{"formula": "AlNi4Ge", "sg": "Pmc21, No. 26", "case": "neutral Al_Ge, 24 atoms per supercell", "xc": "TM", "N(E) within ~0.4 eV of EF [states/eV per atom]": 0.575}
{"formula": "(1 0 0) Pt4Ti surface", "sg": "Imma, No. 74", "case": "t_film = 7.9 Å", "xc": "PBEsol", "computed band gap Eg [eV]": 0.0}
{"formula": "Ti4AlSiC2", "sg": "P-6m2", "case": "neutral C interstitial, 32-atom cell", "xc": "HSE06", "N(E) within ~0.4 eV of EF [states/eV per atom]": 0.335}
{"formula": "(0 0 1) In2PtCa8 surface", "sg": "C2/m, No. 12", "case": "t_film = 6.7 Å", "xc": "r²SCAN", "mean nearest-neighbour (NN) spacing [Å]": 3.057, "film thickness measured between the outermost atomic centers [Å]": 5.168, "smallest interatomic separation [Å]": 2.858}
{"formula": "HfCo2Si2", "sg": "I4/mmm, No. 139", "case": "Au_Si, on 1 of 10 sublattice sites", "xc": "r²SCAN+rVV10", "ΔE_sub [eV]": 2.7}
{"formula": "CuInGa4O8", "sg": "F-43m", "xc": "r²SCAN", "a-axis length [Å]": 8.471}
{"formula": "(0 1 0) YAsSe surface", "sg": "Pnma, No. 62", "case": "t_film = 3.9 Å", "xc": "HSE12s", "remark": "doubtful: it includes the strain energy of another functional's geometry", "surface energy γ [J m⁻²]": 0.5}
{"formula": "(1 1 0) NiPtSb4 surface", "sg": "P2/m, No. 10", "case": "t_film = 9.5 Å", "xc": "WC", "remark": "doubtful: it includes the strain energy of another functional's geometry", "surface energy γ [J m⁻²]": 0.8}